compound & system & theory & remark & log₁₀ of the rate of crossing the barrier from the gas, per free site, in s⁻¹, at p = 1 Torr and T = 400 °C & log₁₀ of the rate of crossing the barrier from the gas, per free site, in s⁻¹, at p = 1 Torr and T = 550 °C & log₁₀ of the rate of crossing the barrier from the gas, per free site, in s⁻¹, at p = 1 Torr and T = 700 °C & log10 of the rate coefficient in s⁻¹ for crossing the barrier out of the adsorbed state at 400 °C & log10 of the rate coefficient in s⁻¹ for crossing the barrier out of the adsorbed state at 550 °C & log10 of the rate coefficient in s⁻¹ for crossing the barrier out of the adsorbed state at 700 °C \\
\hline
clean GaAs (110) & reaction Zn(CH3)2(g) → ZnCH3* + CH3* (dissociative adsorption; ZnCH3 goes to the As atom and CH3 to the Ga atom) at two top atoms that face each other across a trough (bare Ga and bare As), A = 1.35 nm² per surface cell & transition-state theory on rev-vdW-DF2//r2SCAN+rVV10 & r2SCAN+rVV10 missed its lab check on barriers & 4.0 & 3.7 & 3.5 & 11.9 & 12.0 & 12.1 \\